First-principles data

[DFT-r2SCAN] Y₂Mg₃Ru₂ in #12: Y-4d N(EF) per eV per Y atom = 0.69, Ru-4d N(EF) per eV per Ru atom = 0.78
[r²SCAN+rVV10] Sn₃SbSe₂ in #62: Sn-5s N(EF) per eV per Sn atom = 0.13, Sn-5p N(EF) per eV per Sn atom = 0.19, Sb-5s N(EF) per eV per Sb atom = 0.057, Sb-5p N(EF) per eV per Sb atom = 0.66, Se-4p N(EF) per eV per Se atom = 0.17
[DFT-r2SCAN] RuPtAg in P4/nmm: Ru-4d N(EF) per eV per Ru atom = 1.05, Pt-5d N(EF) per eV per Pt atom = 0.47, Ag-4d N(EF) per eV per Ag atom = 0.061
[DFT-r2SCAN] Ca₃Al₂Sn₃ in #62: Ca-3d N(EF) per eV per Ca atom = 0.039, Al-3p N(EF) per eV per Al atom = 0.026, Sn-5s N(EF) per eV per Sn atom = 0.005, Sn-5p N(EF) per eV per Sn atom = 0.066
[DFT-r2SCAN] CoRu₂Ga₃ in #123: Co-3d N(EF) per eV per Co atom = 0.64, Ru-4d N(EF) per eV per Ru atom = 1.29, Ga-4s N(EF) per eV per Ga atom = 0.008, Ga-4p N(EF) per eV per Ga atom = 0.11
[DFT-r2SCAN] Sc₈CO₃N₄ in #166: Sc-3d N(EF) per eV per Sc atom = 0.30, C-2p N(EF) per eV per C atom = 0.080, O-2p N(EF) per eV per O atom = 0.033, N-2p N(EF) per eV per N atom = 0.039
[DFT-r2SCAN] La₃Al₂Ge₂ in #12: La-5d N(EF) per eV per La atom = 0.74, La-4f N(EF) per eV per La atom = 0.069, Al-3p N(EF) per eV per Al atom = 0.25, Ge-4s N(EF) per eV per Ge atom = 0.006, Ge-4p N(EF) per eV per Ge atom = 0.22
[DFT-r2SCAN] Cr4SnSe8 in R-3m: Cr-3d N(EF) per eV per Cr atom = 0.27, Sn-5s N(EF) per eV per Sn atom = 0.18, Sn-5p N(EF) per eV per Sn atom = 0.041, Se-4p N(EF) per eV per Se atom = 0.42
[DFT-r2SCAN] MgZr₃N in #63: Zr-4d N(EF) per eV per Zr atom = 0.65, N-2p N(EF) per eV per N atom = 0.042
[DFT-r2SCAN] Sc₅HfGa₆ in #71: Sc-3d N(EF) per eV per Sc atom = 0.57, Hf-5d N(EF) per eV per Hf atom = 0.77, Ga-4s N(EF) per eV per Ga atom = 0.057, Ga-4p N(EF) per eV per Ga atom = 0.14
[DFT-r2SCAN] Ba₂Mg₃AlGe₄ in #115: Ba-5d N(EF) per eV per Ba atom = 0.15, Al-3p N(EF) per eV per Al atom = 0.16, Ge-4s N(EF) per eV per Ge atom = 0.028, Ge-4p N(EF) per eV per Ge atom = 0.18
[DFT-r2SCAN] ordered CuSiAs₁.₅P₀.₅ in #5: Cu-3d N(EF) per eV per Cu atom = 0.40, Si-3p N(EF) per eV per Si atom = 0.13, As-4s N(EF) per eV per As atom = 0.030, As-4p N(EF) per eV per As atom = 0.70, P-3p N(EF) per eV per P atom = 0.55
[DFT-r2SCAN] Na₃Zn₄F₁₂ in #204: Zn-3d N(EF) per eV per Zn atom = 0.45, F-2p N(EF) per eV per F atom = 0.25
[DFT-r2SCAN] NiPd₄ZnGa₂ in #123: Ni-3d N(EF) per eV per Ni atom = 1.13, Pd-4d N(EF) per eV per Pd atom = 0.23, Zn-3d N(EF) per eV per Zn atom = 0.007, Ga-4s N(EF) per eV per Ga atom = 0.051, Ga-4p N(EF) per eV per Ga atom = 0.38
[DFT-r2SCAN] ScCoGa2 in Pnma: Sc-3d N(EF) per eV per Sc atom = 0.77, Co-3d N(EF) per eV per Co atom = 0.88, Ga-4s N(EF) per eV per Ga atom = 0.030, Ga-4p N(EF) per eV per Ga atom = 0.28
[DFT-r2SCAN] V₂WFe in #123: V-3d N(EF) per eV per V atom = 0.68, W-5d N(EF) per eV per W atom = 0.40, Fe-3d N(EF) per eV per Fe atom = 0.34